DFT results

gaseous (tert-butylimido)tris(dimethylamido)tantalum (Ta(NtBu)(NMe2)3), C atom (bonded to 3 H and N; one of 6 alike), free molecule by r2SCAN on r2SCAN+rVV10 geometries => atoms-in-molecules (AIM) charge on C in the ground state 0.40 e, net Bader charge of the core-ionized carbon atom, core-hole charge included -0.73 e, range (max − min) of C 1s shifts over like atoms in the initial-state approximation 0.33 eV
amorphous SiO2 with 4.1 OH groups/nm², C atom (in a molecule with no bond to the surface; bonded to H, N and C; one of 2 alike) of intact adsorbed pyrrole, surface coverage 0.69 nm⁻² by r2SCAN on r2SCAN+rVV10 geometries (remark: one small patch, and a learned potential made the glass; the surface is metastable, as it has a lower form) => atoms-in-molecules (AIM) charge on C in the ground state 0.27 e, net Bader charge of the core-ionized carbon atom, core-hole charge included -0.76 e, core-hole-induced increase in the adsorbate's Bader electron count (overestimates CT) 0.07
bare Si(100) in the p(2×2) buckled-dimer reconstruction, C atom (in C6H7; bonded to H and 2 C; one of 4 alike) of reacted Pt(MeCp)Me3 (split into C8H13Pt (on Si) and CH3 (on Si)), surface coverage 0.85 nm⁻² by r2SCAN on r2SCAN+rVV10 geometries (remark: other products may be lower; less sure, as electrons probably drifted into a level that the hole pulls down) => net Bader charge of the core-ionized carbon atom, core-hole charge included -1.20 e, core-hole-induced increase in the adsorbate's Bader electron count (overestimates CT) 0.31
TiN(111) with a mixed O/OH termination (O:OH = 2:1) filling all sites of the next N layer, C atom (in C6H19N2Si, which has no bond to the surface; bonded to 3 H and N; C-N 1.49 Å; one of 3 alike) of reacted SiMe2(NMe2)2 (turned into C6H19N2Si (with H from the slab, with no bond to the surface)), surface coverage 1.08 nm⁻² by r2SCAN on r2SCAN+rVV10 geometries (remark: an idealized termination; other products may be lower) => atoms-in-molecules (AIM) charge on C in the ground state 0.28 e, range (max − min) of C 1s shifts over like atoms in the initial-state approximation 0.08 eV
bare Ir(111), C atom (bonded to H, 2 C and Pt) of intact adsorbed Pt(MeCp)Me3, coverage 0.98 per nm² by r2SCAN on r2SCAN+rVV10 geometries => atoms-in-molecules (AIM) charge on C in the ground state -0.08 e, net Bader charge of the core-ionized carbon atom, core-hole charge included -1.22 e, core-hole-induced increase in the adsorbate's Bader electron count (overestimates CT) 0.79
(2×2)-O_hcp/Ru(0001) at θ_O = 0.25, C atom (bonded to 3 H and C) of intact adsorbed EtOH, surface coverage 0.99 nm⁻² by r2SCAN on r2SCAN+rVV10 geometries => atoms-in-molecules (AIM) charge on C in the ground state 0.08 e
hydroxylated α-Al2O3 (0001) facet with bridge-bonded OH at a surface concentration of 15.3/nm², C atom (in C5HF6O2, which has no bond to the surface; bonded to H and 2 C) of reacted hexafluoroacetylacetone (enol) (split into C5HF6O2 (with no bond to the surface) and H (on O)), surface coverage 0.73 nm⁻² by r2SCAN on r2SCAN+rVV10 geometries (remark: other products may be lower) => atoms-in-molecules (AIM) charge on C in the ground state 0.02 e, net Bader charge of the core-ionized carbon atom, core-hole charge included -1.24 e, core-hole-induced increase in the adsorbate's Bader electron count (overestimates CT) 0.09
surface-hydroxylated m-HfO2(-111) (2.3 OH_t and 2.3 OH_br per nm²), C atom (bonded to H, 2 C and Mg, and to Hf of the surface) of intact adsorbed MgCp2, surface coverage 0.76 nm⁻² by r2SCAN on r2SCAN+rVV10 geometries (remark: partly dissociated, with a bond stretched by over 18%) => atoms-in-molecules (AIM) charge on C in the ground state -0.29 e, net Bader charge of the core-ionized carbon atom, core-hole charge included -1.36 e, core-hole-induced increase in the adsorbate's Bader electron count (overestimates CT) 0.16
Co(0001) (clean surface), C atom (in C2H5; bonded to 2 H and C, and to 3 Co of the surface) of reacted EtI (split into C2H5 (on Co) and I (on Co)), surface coverage 1.19 nm⁻² by r2SCAN on r2SCAN+rVV10 geometries (remark: other products may be lower) => atoms-in-molecules (AIM) charge on C in the ground state -0.40 e, net Bader charge of the core-ionized carbon atom, core-hole charge included -1.18 e, core-hole-induced increase in the adsorbate's Bader electron count (overestimates CT) 0.69
clean NiSi(010) slab (Miller indices referred to the Pnma cell with b shortest), C atom (in C2H3O; bonded to 3 H and C) of reacted acetic acid (split into C2H3O (on Ni and Si) and OH (on Si)), surface coverage 0.89 nm⁻² by r2SCAN on r2SCAN+rVV10 geometries (remark: the thin slab distorts; the surface is metastable, as it has a lower form; other products may be lower) => atoms-in-molecules (AIM) charge on C in the ground state -0.04 e, net Bader charge of the core-ionized carbon atom, core-hole charge included -1.10 e, core-hole-induced increase in the adsorbate's Bader electron count (overestimates CT) 0.59
β-Si3N4 (0001) with surface densities of 6.0 nm⁻² for NH2 and 6.0 nm⁻² for NH, C atom (in C8H11O2Si; bonded to H and 2 C; one of 5 alike) of the adsorbed product of the step N-H* + SiPh(OMe)3 → N-SiPh(OMe)2* + MeOH, surface coverage 0.67 nm⁻² by r2SCAN on r2SCAN+rVV10 geometries (remark: the product may have lower forms) => atoms-in-molecules (AIM) charge on C in the ground state -0.07 e, net Bader charge of the core-ionized carbon atom, core-hole charge included -1.23 e, core-hole-induced increase in the adsorbate's Bader electron count (overestimates CT) 0.11, range (max − min) of C 1s shifts over like atoms in the initial-state approximation 0.10 eV
bare a-InGaZnO4 surface, C atom (bonded to H, 2 C and Pt; one of 3 alike) of intact adsorbed Pt(MeCp)Me3, surface coverage 0.86 nm⁻² by r2SCAN on r2SCAN+rVV10 geometries (remark: one small patch, and a learned potential made the glass) => atoms-in-molecules (AIM) charge on C in the ground state -0.14 e, net Bader charge of the core-ionized carbon atom, core-hole charge included -1.24 e, core-hole-induced increase in the adsorbate's Bader electron count (overestimates CT) 0.14, range (max − min) of C 1s shifts over like atoms in the initial-state approximation 0.35 eV
adsorbate-free β-Ga2O3(010), C atom (in C5HF6O2; bonded to H and 2 C, and to Ga of the surface) of reacted hexafluoroacetylacetone (enol) (split into C5HF6O2 (on Ga and O) and H (on O)), surface coverage 0.73 nm⁻² by r2SCAN on r2SCAN+rVV10 geometries (remark: the surface is metastable, as it has a lower form; other products may be lower) => atoms-in-molecules (AIM) charge on C in the ground state -0.27 e, net Bader charge of the core-ionized carbon atom, core-hole charge included -1.17 e, core-hole-induced increase in the adsorbate's Bader electron count (overestimates CT) 0.37
bare Mo(110), C atom (bonded to O, and to 3 Mo of the surface) of intact adsorbed CO, coverage 0.89 per nm² by r2SCAN on r2SCAN+rVV10 geometries => atoms-in-molecules (AIM) charge on C in the ground state 0.07 e, net Bader charge of the core-ionized carbon atom, core-hole charge included -0.52 e, core-hole-induced increase in the adsorbate's Bader electron count (overestimates CT) 1.10
W(110) (clean surface), C atom (in C3H9Si; bonded to 3 H and Si, and to W of the surface; one of 2 alike) of the adsorbed product of the step SiMe3(NMe2) → SiMe3* + NMe2*, surface coverage 0.88 nm⁻² by r2SCAN on r2SCAN+rVV10 geometries (remark: the product may have lower forms) => atoms-in-molecules (AIM) charge on C in the ground state -0.71 e, net Bader charge of the core-ionized carbon atom, core-hole charge included -1.41 e, core-hole-induced increase in the adsorbate's Bader electron count (overestimates CT) 0.60, range (max − min) of C 1s shifts over like atoms in the initial-state approximation 0.07 eV
clean p(2×2)-reconstructed Si0.5Ge0.5(100) surface with asymmetric dimers, C atom (bonded to 2 O and C) of intact adsorbed acetic acid, surface coverage 0.82 nm⁻² by r2SCAN on r2SCAN+rVV10 geometries (remark: one random arrangement of the alloy) => atoms-in-molecules (AIM) charge on C in the ground state 1.55 e
bare AlN(10-10), C atom (in C3H7O; bonded to 3 H and C; C-C 1.52 Å) of reacted iPrOH (split into C3H7O (on Al) and H (on N)), coverage 1.08 per nm² by r2SCAN on r2SCAN+rVV10 geometries (remark: other products may be lower) => atoms-in-molecules (AIM) charge on C in the ground state 0.02 e, net Bader charge of the core-ionized carbon atom, core-hole charge included -1.08 e, core-hole-induced increase in the adsorbate's Bader electron count (overestimates CT) 0.10
4H-SiC (P6_3mc), F_i defect, 4H polytype, charge +1, atom: C with 1 F at 1.50 Å and 3 Si at 1.86 to 1.88 Å, 1.5 Å from the defect by r²SCAN => QTAIM atomic charge of C in the ground state -1.54 e, Δq_Bader(C) relative to the pristine bulk 1.19 e